DFT results

Within PBEsol, the (110) surface of Sc4CoSb [C2/c] (12.8 Å film) is found to have a surface energy σ of 0.99 J/m². A nanosheet of IrNi₃Se₈ [P3̄m1, #164] (2 layers) was studied in MS-PBEl, where its work function equals 5.16 eV. Within rVV10, Zr₂PS₂ [R3̄m, #166] is found to have a minimum optical phonon frequency ω_min at the Γ point (imaginary modes negative) of 92.18 cm-1. MnNiSn(110) [F4̄3m, #216] (10.2 Å film) was studied in optB86b-vdW (remark: doubtful), where its near-E_F spin polarization equals -0.84 %. Within HISS+SOC, Ir₂AuSi₂(101) [I4/mmm, #139] (10.4 Å film) is found to have a work function of 4.72 eV. A Ni-for-Si substitution (next to 3 Hf and 6 Pt) in Hf₃Pt₄Si₄ [C2/m, #12] (1 in 12) was studied in BEEF-vdW, where its electronic density of states near the Fermi level (within about 0.4 eV) equals 0.417 states/eV per atom. Within r²SCAN+rVV10, MnNiN₂ [I4̄2d, #122] is found to have an electronic density of states near the Fermi level (within about 0.4 eV) of 0.679 states/eV per atom. Within r²SCAN-L, RbSb [P2₁2₁2₁, #19] is found to have a calculated min. direct gap of 0.755 eV. When it is measured, the band gap is 0.88 eV. Sc3Au2Zn4 [C2/m] was studied in r²SCAN-L, where its electronic density of states near the Fermi level (within about 0.4 eV) equals 0.604 states/eV per atom. A Na-for-Sr substitution (8-fold site) in beta-strontium orthosilicate [P2₁/c, #14] (1 in 8) was studied in PBEsol+D3(BJ) (remark: doubtful: it includes the strain energy of another functional's geometry), where its substitutional energy equals 5.13 eV. Zn substituting for Co in Y2CoPtC [P4/mmm] (1 in 6) was studied in r²SCAN, where its electronic density of states near the Fermi level (within about 0.4 eV) equals 0.467 states/eV per atom. Within r²SCAN, a Li-for-Cu substitution in Cu3Au-type PtCu₃ (1 in 24) is found to have an a-axis length of 3.682 Å, a ⟨d_NN⟩ (dopant site, 12-fold coordination) of 2.609 Å and a ΔV/V (per-atom volumes) of -0.074 %. A slab model of the (101) surface of CoIn₂ (about 8 Å thick, with Ir for the outermost Co) was studied in HSE06, where its calculated energy band gap equals 0.00 eV. Within HSE06, a neutral Cu-site vacancy in Ba₂UCu₂S₅ [C2/m, #12] (30-atom cell) is found to have a calculated HOMO-LUMO gap of 0.510 eV, a total spin magnetic moment of the cell of 5 μ_B and a maximum local spin moment of 1.807 μ_B. A Hf-for-vanadium substitution in C15 Laves phase TaV₂ (1 in 16) was studied in HSE06, where its electronic density of states near the Fermi level (within about 0.4 eV) equals 0.846 states/eV per atom. SrCaGe(101̄0) [P6̄2m, #189] (20.8 Å film) was studied in HSE03+SOC (remark: doubtful: it includes the strain energy of another functional's geometry), where its surface energy σ equals 0.67 J/m². Within PBEsol+DMFT, Co₂Al(100) [Cmmm, #65] (4.0 Å film) is found to have a max. long-lived d moment (PM state) of 1.344 μ_B, a highest instantaneous on-site magnetic moment of the d electrons of 1.783 μ_B and an effective mass enhancement of 2.845. A Cd-for-Mg substitution (site 2 of 5) in Mg₁₅Mn [P6̄m2, #187] (1 in 30) was studied in PBEsol, where its electronic density of states near the Fermi level (within about 0.4 eV) equals 0.472 states/eV per atom, its near-E_F spin polarization equals -19.03 %, its total spin magnetic moment of the cell equals 7.302 μ_B and its maximum local spin moment equals 3.861 μ_B. Within r²SCAN, neutral N on the C site (next to 6 Ta) in Ta₄WC₂N₃ [P3m1, #156] (40-atom cell) is found to have an electronic density of states near the Fermi level (within about 0.4 eV) of 0.248 states/eV per atom. A Br-for-N substitution in beta-gallium nitride (1 in 16) was studied in r²SCAN, where its substitutional energy equals 5.74 eV. ZnTe [C222] was studied in PBEsol, where its median of the optical transition energies equals 3.378 eV. The (100) surface of TiVAs [P4/nmm] (8.9 Å film) was studied in PBEsol, where its work function equals 4.05 eV. Within PET-OMat-S (machine-learned potential), Ni₂CuAl [Pmmm, #47] is found to have a G_VRH of 72.52 GPa, a Hill Young's modulus E_H of 190.1 GPa, a Poisson's ratio (Voigt–Reuss–Hill average) of 0.311, a v_L (polycrystal) of 5.948 km s⁻¹, a S-wave velocity of the polycrystalline material of 3.117 km s⁻¹ and a Debye temperature derived from elastic moduli of 459.0 K. A sheet of CaMgSbI [R-3m] (1 layer) was studied in PBEsol+D3 (remark: doubtful: it includes the strain energy of another functional's geometry), where its E_f equals -1.22 eV per atom.